With r²SCAN, we obtain for Pb substituting for Sn in CdSnPSb (space group I212121) (1 in 8) a unit-cell parameter a of 6.176 Å, a cell parameter along the b axis of 6.309 Å, a c of 12.38 Å, a mean dopant–neighbour distance over the 4 closest atoms of 2.770 Å and a change in average atomic volume of 0.720 %.

With PBEsol, we obtain for MgSn₃ (space group I4/mmm, #139) a unit-cell parameter a of 4.580 Å and a c of 9.539 Å.

With PBEsol, we obtain for HfCoPdIn (space group F-43m, #216) a unit-cell parameter a of 6.339 Å.

With r²SCAN, we obtain for the point defect Fe_Mo in V₃Mo₃Sb₂ (space group R32, #155) (1 in every 12 substituted) (remark: doubtful) a unit-cell parameter a of 7.057 Å, a c of 8.630 Å, a mean dopant–neighbour distance over the 14 closest atoms of 2.894 Å and a change in average atomic volume of -0.343 %.

Calculations on O substituting for S in NbS (space group P-3m1) (1 in 18) with r²SCAN yield a unit-cell parameter a of 3.274 Å, a c of 6.700 Å, a mean dopant–neighbour distance over the 6 closest atoms of 2.555 Å and a change in average atomic volume of -0.363 %.

With r²SCAN, we obtain for Ir₃Zn (space group I4/mmm, #139) a unit-cell parameter a of 3.839 Å, a c of 7.585 Å, a theoretical density of 19.07 g/cc, an average nearest-neighbour interatomic distance of 2.698 Å and a smallest interatomic separation of 2.698 Å.

Calculations on Sb substituting for Te in Li2PdTeO6 (space group R3) (1 in 4) with r²SCAN yield a unit-cell parameter a of 5.132 Å, a c of 14.25 Å, a mean dopant–neighbour distance over the 6 closest atoms of 1.994 Å and a change in average atomic volume of 0.192 %.

Calculations on Nb4SnSe8 (space group F-43m) with r²SCAN yield a unit-cell parameter a of 10.66 Å, a theoretical density of 6.160 g/cc, an average nearest-neighbour interatomic distance of 2.560 Å and a smallest interatomic separation of 2.538 Å.

With PBEsol, we obtain for Rh₂NiAl (space group Fm-3m, #225) a unit-cell parameter a of 5.881 Å.

With r2SCAN+D3(BJ), we obtain for the point defect P_S (next to 1 Mo and 2 Re) in NbMo₂ReS₈ (space group Pmm2, #25) (1 in every 16 substituted) a unit-cell parameter a of 3.202 Å, a cell parameter along the b axis of 12.04 Å, a c of 5.547 Å, a mean dopant–neighbour distance over the 3 closest atoms of 2.435 Å and a change in average atomic volume of -0.514 %.

With r²SCAN, we obtain for ZrNi₆Si₄ (space group P-6m2, #187) a unit-cell parameter a of 6.522 Å and a c of 3.592 Å.

With r²SCAN, we obtain for the point defect Si_Al in Sr₂Al₃Sn (space group R-3m, #166) (1 in every 12 substituted) a unit-cell parameter a of 5.780 Å, a c of 15.24 Å, a mean dopant–neighbour distance over the 6 closest atoms of 2.970 Å and a change in average atomic volume of -0.679 %.

With r²SCAN, we obtain for MgScCuZn (space group F-43m, #216) a unit-cell parameter a of 6.437 Å.

With r²SCAN, we obtain for Cd substituting for Al in InAlPAs (space group P-4m2) (6.25% Cd) a unit-cell parameter a of 4.088 Å, a c of 11.65 Å, a mean dopant–neighbour distance over the 4 closest atoms of 2.585 Å and a change in average atomic volume of 0.649 %.

With r²SCAN, we obtain for MgCdHgS₃ (space group Cm, #8) a unit-cell parameter a of 21.38 Å, a cell parameter along the b axis of 4.131 Å and a c of 6.707 Å.

Calculations on Ti2MnIr2CoAl2 (space group P-4m2) with r²SCAN (remark: doubtful) yield a unit-cell parameter a of 4.241 Å and a c of 5.977 Å.

Calculations on the point defect Ag_Mn in β-Mn₃Al₉Si (1 in every 6 substituted) with r²SCAN yield a unit-cell parameter a of 7.527 Å, a c of 7.726 Å, a mean dopant–neighbour distance over the 12 closest atoms of 2.693 Å and a change in average atomic volume of 2.311 %.

With r²SCAN, we obtain for the point defect Ge_As in Cu₃AsS₂Se₂ (space group Fmm2, #42) (1 in every 4 substituted) a unit-cell parameter a of 7.566 Å, a cell parameter along the b axis of 7.690 Å, a c of 10.79 Å, a mean dopant–neighbour distance over the 4 closest atoms of 2.328 Å and a change in average atomic volume of -0.401 %.

With HSE06, we obtain for the point defect Pb_As (site 1 of 2) in Rb₂As₂SSe₃ (space group P1, #1) (1 in every 8 substituted) a unit-cell parameter a of 6.843 Å, a cell parameter along the b axis of 6.945 Å, a c of 7.008 Å, a mean dopant–neighbour distance over the 4 closest atoms of 2.892 Å and a change in average atomic volume of 3.164 %.

Calculations on the point defect Rb_Sr in SrIn₂SnO₆ (space group R3, #146) (1 in every 4 substituted) with r²SCAN yield a unit-cell parameter a of 5.623 Å, a c of 15.00 Å, a mean dopant–neighbour distance over the 6 closest atoms of 2.742 Å and a change in average atomic volume of 0.818 %.

Calculations on the point defect Re_Mg in chalcopyrite magnesium silicon diphosphide (Re doping level: 10%) with r²SCAN yield a unit-cell parameter a of 5.648 Å, a c of 10.37 Å, a mean dopant–neighbour distance over the 4 closest atoms of 2.321 Å and a change in average atomic volume of -0.912 %.

With r²SCAN, we obtain for the point defect Pb_Al (site 1 of 2) in In₄Al₂P₃As₃ (space group P3m1, #156) (1 in every 8 substituted) a unit-cell parameter a of 4.174 Å, a c of 20.41 Å, a mean dopant–neighbour distance over the 4 closest atoms of 2.765 Å and a change in average atomic volume of 1.808 %.

With r2SCAN+rVV10, we obtain for Sn2Sb2Se5 (space group P-3m1) a unit-cell parameter a of 4.111 Å and a c of 16.62 Å.

With PBEsol, we obtain for U2RhSi3 (space group P6/mmm) a unit-cell parameter a of 8.163 Å and a c of 3.678 Å.

Calculations on Rb₂ZnAsH (space group P2₁/m, #11) with HSE06 yield a unit-cell parameter a of 7.238 Å, a cell parameter along the b axis of 4.236 Å, a c of 10.10 Å, a theoretical density of 3.567 g/cc, an average nearest-neighbour interatomic distance of 2.399 Å and a β (conventional cell) of 110.1 degrees.

Calculations on InGeO3 (space group P-31m) with HSE06 yield a unit-cell parameter a of 5.317 Å, a c of 5.961 Å, a theoretical density of 5.357 g/cc, an average nearest-neighbour interatomic distance of 1.858 Å and a smallest interatomic separation of 1.782 Å.

Calculations on La₂PtN₂ (space group I4/mmm, #139) with r²SCAN yield a unit-cell parameter a of 3.741 Å and a c of 12.77 Å.

Calculations on In substituting for Ga in Be2CuGaTe4 (space group I-42m) (1 in 4) with r²SCAN yield a unit-cell parameter a of 5.868 Å, a c of 11.77 Å, a mean dopant–neighbour distance over the 4 closest atoms of 2.762 Å and a change in average atomic volume of 1.447 %.

With HSE06, we obtain for H₆AlO₄Br (space group C2/c, #15) a unit-cell parameter a of 9.094 Å, a cell parameter along the b axis of 13.63 Å and a c of 5.178 Å.

With r²SCAN, we obtain for Sr₃Pt₄Zn₄ (space group I-42m, #121) a unit-cell parameter a of 7.798 Å and a c of 7.798 Å.

With r²SCAN, we obtain for Ta₃Nb₂CrC₆ (space group P3m1, #156) a unit-cell parameter a of 3.148 Å and a c of 15.17 Å.

With r²SCAN, we obtain for Fe substituting for Zn in wurtzite ZnTe (space group P63mc) (12.5% Fe) a unit-cell parameter a of 4.312 Å, a c of 7.105 Å, a mean dopant–neighbour distance over the 4 closest atoms of 2.648 Å and a change in average atomic volume of 0.155 %.